1. W2C (P-31m), dissolved Li, rich limits set by the pure elements or spontaneous vacancies, ignoring other compounds: r2SCAN meta-GGA (remark: this method missed its lab check) Q (V_W mechanism, equilibrium, W-rich, from the most stable site) 4.44 eV, equilibrium activation energy for diffusion by the W vacancy mechanism, relative to its most stable site (C-rich limit) 4.40 eV